Computed values

| formula | functional | minimum bond length from adsorbed-species carbon to surface molybdenum [Å] | minimum bond length from adsorbed-species oxygen to surface molybdenum [Å] | length of the longest C-C bond within the adsorbed species [Å] | length of the C–O bond in the adsorbed state [Å] |
|---|---|---|---|---|---|
| CH2C(O)CHC(CH2)O* on Mo(321) | rev-vdW-DF2 | 2.27 | 2.13 | 1.45 | 1.38 |